First-principles data

## Sr2ZrRuO6 in I4/m
MACE-MPA-0 (machine-learned potential) results
lowest optical phonon at the zone centre (negative if imaginary): -44.46 cm⁻¹

## Zn$_{2}$STe in P3m1, -0.75% biaxial strain in the (11-20) plane
Stillinger-Weber (force field) results
lowest optical phonon at the zone centre (negative if imaginary): 84.48 cm⁻¹

## NbK$_{3}$O$_{8}$ in I$\bar{4}$2m
DFT-PBEsol results
lowest optical phonon at the zone centre (negative if imaginary): 27.13 cm⁻¹
mean electronic relative permittivity: 2.810
long-wavelength refractive index (mean over directions): 1.676
birefringence (extraordinary less ordinary index): -0.004

## In6P5As in C222
DFT-PBE results
lowest optical phonon at the zone centre (negative if imaginary): 57.46 cm⁻¹

## Sn$_{2}$GeSi in P$\bar{4}$m2, +0.5% biaxial strain in the (001) plane
DFT-PBEsol results
lowest optical phonon at the zone centre (negative if imaginary): 57.09 cm⁻¹

## SrCdRuO4 in I4mm
MACE-MPA-0 (machine-learned potential) results
lowest optical phonon at the zone centre (negative if imaginary): -99.04 cm⁻¹

## NiNbSi$_{2}$ in I$\bar{4}$m2
PET-OMat-S (machine-learned potential) results
lowest optical phonon at the zone centre (negative if imaginary): -153.8 cm⁻¹

## gray antimony (Sb)
SevenNet-0 (machine-learned potential) results
lowest optical phonon at the zone centre (negative if imaginary): 97.26 cm⁻¹

## LaNd in R$\bar{3}$m
MACE-MPA-0 (machine-learned potential) results
lowest optical phonon at the zone centre (negative if imaginary): 44.98 cm⁻¹

## NiPt$_{3}$GeSi$_{3}$ in Pm
MACE-MPA-0 (machine-learned potential) results
lowest optical phonon at the zone centre (negative if imaginary): 49.88 cm⁻¹

## Pb$_{2}$SiGe$_{3}$ in P3m1
PET-OMat-S (machine-learned potential) results
lowest optical phonon at the zone centre (negative if imaginary): 33.43 cm⁻¹

## CuCdAuLa in F$\bar{4}$3m
SevenNet-l3i5 (machine-learned potential) results
lowest optical phonon at the zone centre (negative if imaginary): 35.93 cm⁻¹

## Be$_{2}$RbBO$_{3}$F$_{2}$ in R32
DFT-r2SCAN results
lowest optical phonon at the zone centre (negative if imaginary): 75.28 cm⁻¹
mean electronic relative permittivity: 2.162
long-wavelength refractive index (mean over directions): 1.470
birefringence (extraordinary less ordinary index): -0.071
experimental value: size of the birefringence 0.073 (at 694.3 nm)

## Li$_{6}$O$_{2}$ClBr in P4/mmm
DFT (LDA) results
lowest optical phonon at the zone centre (negative if imaginary): 114.7 cm⁻¹

## ZrTi$_{2}$Sr$_{3}$O$_{9}$ in P4/mmm
rigid-ion Morse (force field) results
lowest optical phonon at the zone centre (negative if imaginary): 87.74 cm⁻¹

## TiSnS4 in P2/m, on the lattice of HfSnS4
r²SCAN+rVV10 results
lowest optical phonon at the zone centre (negative if imaginary): -109.0 cm⁻¹

## BiSbO$_{2}$Se$_{2}$ in Cmmm
MACE-MPA-0 (machine-learned potential) results
remark: doubtful: it relaxed to a cell whose proportions differ from the given one's by over 8%
lowest optical phonon at the zone centre (negative if imaginary): -60.29 cm⁻¹

## BN in P$\bar{6}$m2, +2% biaxial strain in the (0001) plane
rev-vdW-DF2 results
lowest optical phonon at the zone centre (negative if imaginary): 56.16 cm⁻¹

## Cd$_{2}$PbSeTe$_{2}$ in Cm
DFT-PBEsol results
lowest optical phonon at the zone centre (negative if imaginary): 12.87 cm⁻¹

## In$_{2}$PAs in P$\bar{4}$m2, +1.5% uniaxial strain along [001]
DFT-PBEsol results
lowest optical phonon at the zone centre (negative if imaginary): 58.92 cm⁻¹

## InBSF4 in F-43m
DFT-r2SCAN results
lowest optical phonon at the zone centre (negative if imaginary): -86.60 cm⁻¹

## NiIrGeSi in Pm
SevenNet-0 (machine-learned potential) results
remark: doubtful: it relaxed to a cell whose proportions differ from the given one's by over 8%
lowest optical phonon at the zone centre (negative if imaginary): 76.86 cm⁻¹

## In$_{4}$PAs$_{3}$ in Cmm2
DFT-PBE results
lowest optical phonon at the zone centre (negative if imaginary): 49.19 cm⁻¹

## Ti₄BNS₂ in P-3m1
PET-OMat-S (machine-learned potential) results
lowest optical phonon at the zone centre (negative if imaginary): 142.2 cm⁻¹

## SnCa$_{2}$O$_{4}$ in Pbam
DFT-PBE results
lowest optical phonon at the zone centre (negative if imaginary): 100.4 cm⁻¹

## Pt3Hg3Ga2 in Pm
PET-OMat-S (machine-learned potential) results
lowest optical phonon at the zone centre (negative if imaginary): 19.72 cm⁻¹

## Nb5CN4 in R-3m
PET-MAD-S 1.6 (machine-learned potential) results
lowest optical phonon at the zone centre (negative if imaginary): 84.18 cm⁻¹

## B2 AgMg in Pm$\bar{3}$m, +1.5% uniaxial strain along [110]
DFT-PBE results
lowest optical phonon at the zone centre (negative if imaginary): 188.4 cm⁻¹

## AlTi$_{3}$N in Pm$\bar{3}$m, at 1.5 GPa
DFT-PBEsol results
lowest optical phonon at the zone centre (negative if imaginary): 122.9 cm⁻¹

## CsBiO2 in C2/c, on the lattice of RbBiO2
DFT-r2SCAN results
lowest optical phonon at the zone centre (negative if imaginary): 48.33 cm⁻¹

## KCo2In9 in P6/mmm, at 0.5 GPa
DFT-PBE results
lowest optical phonon at the zone centre (negative if imaginary): 28.61 cm⁻¹

## TlLuTe$_{2}$ in I4/mcm
DFT-r2SCAN results
lowest optical phonon at the zone centre (negative if imaginary): 14.70 cm⁻¹